Crystal & Space group & Theory & Result \\
\hline
CaFe2AsN & Cmcm & DFT (r2SCAN) & avg. Bader charge (Ca) 1.45 e; avg. Bader charge (Fe) 0.61 e; avg. Bader charge (As) -1.11 e; avg. Bader charge (N) -1.56 e \\
CuNiCoF6 & C2/c & r2SCAN+U & avg. Bader charge (Cu) 1.44 e; avg. Bader charge (Ni) 1.49 e; avg. Bader charge (Co) 1.55 e; avg. Bader charge (F) -0.75 e \\
Ca$_8$Ir$_2$Ag & Cm & DFT (r2SCAN) & avg. Bader charge (Ca) 1.14 e; avg. Bader charge (Ir) -3.47 e; avg. Bader charge (Ag) -2.21 e \\
RbCrAs2O7 & P-1 & r2SCAN+U & avg. Bader charge (Rb) 0.89 e; avg. Bader charge (Cr) 1.99 e; avg. Bader charge (As) 2.83 e; avg. Bader charge (O) -1.22 e \\
VCo6Zn5 & Cmmm & DFT (r2SCAN) & avg. Bader charge (V) 1.02 e; avg. Bader charge (Co) -0.25 e; avg. Bader charge (Zn) 0.10 e \\
C$_8$H$_{20}$BiCuI$_5$N & P-1 & r2SCAN+rVV10 & avg. Bader charge (N) -0.99 e; avg. Bader charge (H) 0.04 e; avg. Bader charge (Bi) 1.18 e; avg. Bader charge (Cu) 0.38 e; avg. Bader charge (C) 0.11 e; avg. Bader charge (I) -0.45 e \\
AgPd2AuO4 & P2/m & DFT (r2SCAN) & avg. Bader charge (Ag) 0.69 e; avg. Bader charge (Pd) 1.19 e; avg. Bader charge (Au) 0.46 e; avg. Bader charge (O) -0.88 e \\
Sr$_3$Pd$_4$Ge$_4$ & Immm & DFT (r2SCAN) & avg. Bader charge (Sr) 1.42 e; avg. Bader charge (Pd) -0.74 e; avg. Bader charge (Ge) -0.32 e \\
Hg2NbCl5 & I4mm & r2SCAN+rVV10 & avg. Bader charge (Hg) 0.23 e; avg. Bader charge (Nb) 2.24 e; avg. Bader charge (Cl) -0.54 e \\
Sr$_2$Mg$_2$GeSi & P-6m2 & DFT (r2SCAN) & avg. Bader charge (Sr) 1.35 e; avg. Bader charge (Mg) 1.38 e; avg. Bader charge (Ge) -2.72 e; avg. Bader charge (Si) -2.75 e \\
AgAu$_4$Sb & Cmmm & DFT (r2SCAN) & avg. Bader charge (Ag) 0.26 e; avg. Bader charge (Au) -0.23 e; avg. Bader charge (Sb) 0.67 e \\
SrMg$_2$Ag & Cmcm & DFT (r2SCAN) & avg. Bader charge (Sr) 1.26 e; avg. Bader charge (Mg) 0.78 e; avg. Bader charge (Ag) -2.82 e \\
ScPd3Sn2 & Cmmm & DFT (r2SCAN) & avg. Bader charge (Sc) 1.64 e; avg. Bader charge (Pd) -0.77 e; avg. Bader charge (Sn) 0.33 e \\
Y$_4$Rh$_3$Bi$_8$ & P-4m2 & r2SCAN+rVV10 & avg. Bader charge (Y) 1.67 e; avg. Bader charge (Rh) -0.93 e; avg. Bader charge (Bi) -0.49 e \\
PtAu$_2$ & R-3m & DFT (r2SCAN) & avg. Bader charge (Pt) -0.07 e; avg. Bader charge (Au) 0.03 e \\
HfSnO$_4$ & I4$_1$/a & DFT (r2SCAN) & avg. Bader charge (Hf) 2.77 e; avg. Bader charge (Sn) 2.55 e; avg. Bader charge (O) -1.33 e \\
Co$_2$FeF$_8$ & Fmm2 & r2SCAN+U & avg. Bader charge (Co) 1.81 e; avg. Bader charge (Fe) 2.16 e; avg. Bader charge (F) -0.72 e \\
YAg$_2$Al$_5$ & Immm & DFT (r2SCAN) & avg. Bader charge (Y) 1.69 e; avg. Bader charge (Ag) -2.46 e; avg. Bader charge (Al) 0.65 e \\
AgV2S4 & C2/m & DFT (r2SCAN) & avg. Bader charge (Ag) 0.55 e; avg. Bader charge (V) 1.55 e; avg. Bader charge (S) -0.91 e \\
TiIrCu & Cmcm & DFT (r2SCAN) & avg. Bader charge (Ti) 1.55 e; avg. Bader charge (Ir) -1.52 e; avg. Bader charge (Cu) -0.03 e \\
ScAg2 & Cmcm & DFT (r2SCAN) & avg. Bader charge (Sc) 1.58 e; avg. Bader charge (Ag) -0.79 e \\
V$_2$Ni$_6$Cu & P4$_2$/mnm & DFT (r2SCAN) & avg. Bader charge (V) 1.14 e; avg. Bader charge (Ni) -0.34 e; avg. Bader charge (Cu) -0.22 e \\
paulmooreite (Pb$_2$As$_2$O$_5$) & - & DFT (r2SCAN) & avg. Bader charge (Pb) 1.40 e; avg. Bader charge (As) 1.72 e; avg. Bader charge (O) -1.25 e \\
La$_2$YRhPd$_2$Sn$_3$ & Amm2 & DFT (r2SCAN) & avg. Bader charge (La) 1.44 e; avg. Bader charge (Y) 1.70 e; avg. Bader charge (Rh) -1.11 e; avg. Bader charge (Pd) -1.29 e; avg. Bader charge (Sn) -0.30 e \\
Y$_2$Ir$_4$InSi$_3$ & P-4m2 & DFT (r2SCAN) & avg. Bader charge (Y) 1.85 e; avg. Bader charge (Ir) -1.77 e; avg. Bader charge (In) 0.58 e; avg. Bader charge (Si) 0.93 e \\
VS$_4$I & P-1 & r2SCAN+rVV10 & avg. Bader charge (V) 1.52 e; avg. Bader charge (S) -0.35 e; avg. Bader charge (I) -0.10 e \\
Cu$_7$Al & Fm-3m & DFT (r2SCAN) & avg. Bader charge (Cu) -0.23 e; avg. Bader charge (Al) 1.61 e \\
C$_{30}$H$_{34}$ & P-1 & r2SCAN+rVV10 & avg. Bader charge (C) -0.02 e; avg. Bader charge (H) 0.02 e \\
Gd$_4$Ni$_6$Al$_{23}$ & C2/m & DFT (r2SCAN) & avg. Bader charge (Gd) 1.27 e; avg. Bader charge (Ni) -3.77 e; avg. Bader charge (Al) 0.76 e \\
La$_2$CuAlS$_5$ & Cmc2$_1$ & DFT (r2SCAN) & avg. Bader charge (La) 1.91 e; avg. Bader charge (Cu) 0.45 e; avg. Bader charge (Al) 2.34 e; avg. Bader charge (S) -1.32 e \\
TiCo$_6$Ge$_6$ & P6/mmm & DFT (r2SCAN) & avg. Bader charge (Ti) 1.41 e; avg. Bader charge (Co) -0.19 e; avg. Bader charge (Ge) -0.05 e \\
CaMo$_6$Se$_8$ & R-3 & DFT (r2SCAN) & avg. Bader charge (Ca) 1.55 e; avg. Bader charge (Mo) 0.84 e; avg. Bader charge (Se) -0.83 e \\